1. wurtzite gallium mononitride, Liᵢ-As_{N}, charge +1, atom: As with 4 Ga at 2.26 to 2.28 Å and 1 Li at 2.56 Å, part of the defect: HSE06 ΔSCF on r2SCAN geometries (remark: such values missed their lab check) core-level As 3d binding-energy shift (relative to As on Ga's site at charge +2) -4.64 eV
2. hexagonal La2O3 (P-3m1), Si on La's site next to interstitial H, charge 0, Cs symmetry, local vibrational mode: the 7th highest of 7, shared by the defect's H and Si: r²SCAN share of the mode's kinetic energy (on the defect's Si) 0.29, share of the mode's kinetic energy (on the defect's H) 0.28, share of the mode's kinetic energy (on an O 1.68 Å from the defect's Si) 0.18, share of the mode's kinetic energy (on an O 1.65 Å from the defect's Si, the highest in share of 3 such) 0.11, share of the mode's kinetic energy (on an O 1.65 Å from the defect's Si, the 2nd highest in share of 3 such) 0.05, share of the mode's kinetic energy (on an O 1.65 Å from the defect's Si, the 3rd highest in share of 3 such) 0.05